Computed values

LAK on r2SCAN geometries predicts that an In atom (bonded to 5 O; 3.14 Å from the defect) at interstitial H (charge +1; as a hydroxyl; nearest metals In at 2.6 Å, In at 2.7 Å, In at 3.0 Å, In at 3.1 Å and In at 3.1 Å) in amorphous In-Zn oxide (In:Zn = 2:1) (remark: such values missed their lab check, which had only other elements; a learned potential made the glass; includes a lasting rearrangement of the glass) has a ¹¹⁵In quadrupole coupling C_Q (eQV_zz/h) of 379 MHz.
r²SCAN predicts that an In atom (bonded to 5 O; 2.77 Å from the defect) at interstitial H (charge +1; as a hydroxyl; nearest metals Ga at 2.6 Å, In at 2.7 Å, In at 2.8 Å, In at 2.8 Å and Ga at 3.1 Å) in amorphous In-Ga oxide (In:Ga = 2:1) (remark: such values missed their lab check, which had only other elements; a learned potential made the glass) has a ¹¹⁵In quadrupole coupling C_Q (eQV_zz/h) of 108 MHz and an EFG asymmetry parameter η of 0.79.
LAK on r2SCAN geometries predicts that an In atom (bonded to 5 O; 3.63 Å from the defect) at interstitial H (charge +1; as a hydroxyl; nearest metals In at 2.6 Å, Ga at 2.6 Å, Ga at 2.7 Å, In at 2.9 Å and In at 2.9 Å) in amorphous indium-gallium oxide (3:1 In:Ga) (remark: such values missed their lab check, which had only other elements; a learned potential made the glass; the sign means little, as η is near 1) has a ¹¹⁵In quadrupole coupling C_Q (eQV_zz/h) of -260 MHz.
HSE06 on r2SCAN geometries gives an In atom (bonded to 5 O; 3.13 Å from the defect) at interstitial H (charge +1; as a hydroxyl; nearest metals Zn at 2.3 Å, Zn at 2.5 Å, In at 2.6 Å, In at 2.8 Å and In at 2.8 Å) in amorphous In-Ga-Zn oxide (In:Ga:Zn = 3:1:1) (remark: such values missed their lab check, which had only other elements; a learned potential made the glass; includes a lasting rearrangement of the glass) a ¹¹⁵In quadrupole coupling C_Q (eQV_zz/h) of 298 MHz.
r²SCAN predicts that an In atom (bonded to 5 O at 2.05 to 2.44 Å) in amorphous indium-zinc oxide (1:1 In:Zn) (undefected host, quenched structure no. 7) (remark: such values missed their lab check, which had only other elements; a learned potential made the glass) has a ¹¹⁵In quadrupole coupling C_Q (eQV_zz/h) of 196 MHz and an EFG asymmetry parameter η of 0.79.
HSE06 on r2SCAN geometries gives an In atom (bonded to 5 O; 3.90 Å from the defect) at an O vacancy (charge +2; the missing O was bonded to 2 In and 1 Zn; nearest metals Zn at 2.1 Å, In at 2.5 Å, In at 2.5 Å, Zn at 2.6 Å and In at 3.4 Å) in amorphous indium-zinc oxide (5:1 In:Zn) (remark: such values missed their lab check, which had only other elements; a learned potential made the glass) a ¹¹⁵In quadrupole coupling C_Q (eQV_zz/h) of 259 MHz.
LAK on r2SCAN geometries predicts that an In atom (bonded to 5 O; 2.89 Å from the defect) at interstitial H (charge +1; as a hydroxyl; nearest metals In at 2.6 Å, In at 2.7 Å, In at 2.7 Å, In at 2.9 Å and In at 2.9 Å) in am-In₂O₃ (remark: such values missed their lab check, which had only other elements; a learned potential made the glass) has a ¹¹⁵In quadrupole coupling C_Q (eQV_zz/h) of 104 MHz.
HSE06 on r2SCAN geometries gives an In atom (bonded to 6 O; 3.52 Å from the defect) at interstitial H (charge +1; as a hydroxyl; nearest metals Zn at 2.4 Å, In at 2.6 Å, Zn at 2.8 Å, Ga at 3.2 Å and Ga at 3.4 Å) in amorphous phase of In-Ga-Zn-O with 3:2:1 cation stoichiometry (remark: such values missed their lab check, which had only other elements; a learned potential made the glass) a ¹¹⁵In quadrupole coupling C_Q (eQV_zz/h) of 182 MHz.
LAK on r2SCAN geometries gives an In atom (bonded to 5 O; 3.56 Å from the defect) at an O vacancy with two H 3.5 and 4.1 Å away (charge 0; as two H on metals; the missing O was bonded to 1 In and 2 Ga; the metals nearest to the vacant site are Ga at 2.0 Å, In at 2.0 Å, Ga at 2.3 Å, In at 3.0 Å and In at 3.5 Å) in amorphous In-Ga oxide (In:Ga = 1:2) (remark: such values missed their lab check, which had only other elements; a learned potential made the glass) a ¹¹⁵In quadrupole coupling C_Q (eQV_zz/h) of -121 MHz.
r²SCAN gives an In atom (bonded to 5 O; to 4 O without the defect; 2.70 Å from the defect) at an O vacancy holding two H (charge +2; as one H on metal and a hydroxyl; the missing O was bonded to 4 In; nearest metals In at 2.1 Å, In at 2.3 Å, In at 2.5 Å, In at 2.6 Å and Ga at 3.3 Å) in amorphous In-Ga-Zn oxide (In:Ga:Zn = 4:1:1) (remark: such values missed their lab check, which had only other elements; a learned potential made the glass; the sign means little, as η is near 1) a ¹¹⁵In quadrupole coupling C_Q (eQV_zz/h) of 276 MHz and an EFG asymmetry parameter η of 0.98.